{"compound": "Au(HF2)F4", "space_group": "C2", "system": "197Au Mössbauer spectrum", "method": "r2SCAN+rVV10", "quadrupole splitting ΔEQ of Au [mm/s]": -2.37, "main component Vzz of the EFG tensor at Au [×10²¹ V/m²]": -22.2, "asymmetry parameter η of the Au EFG tensor": 0.16}
{"compound": "Fe3Ir2Rh3", "space_group": "Pmmm", "system": "193Ir Mössbauer effect", "method": "r2SCAN", "quadrupole splitting ΔEQ of Ir [mm/s]": 1.06, "main component Vzz of the EFG tensor at Ir [×10²¹ V/m²]": 6.13, "asymmetry parameter η of the Ir EFG tensor": 0.88}
{"compound": "K2P3", "space_group": "Fmmm", "system": "n-type conduction", "method": "HSE06 with spin–orbit coupling", "maximum power factor divided by relaxation time at 300 K with a Seebeck coefficient magnitude of at least 100 μV/K [×10¹⁰ W/(m K² s)]": 4.2}
{"compound": "tetragonal PdO", "space_group": "P42/mmc", "system": "holes", "method": "HSE06 with spin–orbit coupling", "absolute Seebeck coefficient S(T = 900 K) at doping level N = 1e+18 cm⁻³ [μV/K]": 345, "absolute Seebeck coefficient S(T = 900 K) at doping level N = 1e+19 cm⁻³ [μV/K]": 496, "absolute Seebeck coefficient S(T = 900 K) at doping level N = 1e+20 cm⁻³ [μV/K]": 317, "absolute Seebeck coefficient S(T = 900 K) at doping level N = 1e+21 cm⁻³ [μV/K]": 160}
{"compound": "monolayer ZrNCl on Tl(0001)", "method": "r2SCAN+rVV10", "sheet-induced vacuum level shift [eV]": 1.151}
{"compound": "Cl7IrNa3", "space_group": "Cm", "method": "r2SCAN+rVV10", "energy distance to the opposite-spin VBM [eV]": 0.17}
{"compound": "Ca2CoIr3", "space_group": "R-3m", "method": "r2SCAN", "ratio of bulk to shear moduli (K/G)": 2.89}
{"compound": "Ba3SiO5 (112) on a PbS (110) substrate", "method": "r2SCAN+rVV10 with HSE06 band edges", "remark": "this method missed its lab check", "conduction band offset of Ba3SiO5 with respect to PbS [eV]": 3.23}
{"compound": "GaAs1−xPx (x = 0.125)/In0.3125Al0.6875As0.3125P0.6875 heterostructure, strained to GaAs (001)", "method": "HSE06 with spin–orbit coupling", "conduction band offset of In0.3125Al0.6875As0.3125P0.6875 with respect to GaAs0.875P0.125 [eV]": 0.059}
{"compound": "LaPdPtSi2", "space_group": "P4/nmm", "method": "r2SCAN", "main component Vzz of the EFG tensor at Pt [×10²¹ V/m²]": 2.86, "asymmetry parameter η of the Pt EFG tensor": 0.00}
{"compound": "Au3NbTe4", "space_group": "P-43m", "method": "HSE06 with spin–orbit coupling", "intrinsic thermopower at 900 K with a scattering rate proportional to the density of states [μV/K]": 787}
{"compound": "Ge2IrY2", "space_group": "C2/m", "method": "r2SCAN", "main component Vzz of the EFG tensor at Ir [×10²¹ V/m²]": 22.8, "asymmetry parameter η of the Ir EFG tensor": 0.35, "magnitude of CQ(Ir) [MHz]": 450, "highest Ir NQR frequency [MHz]": 230}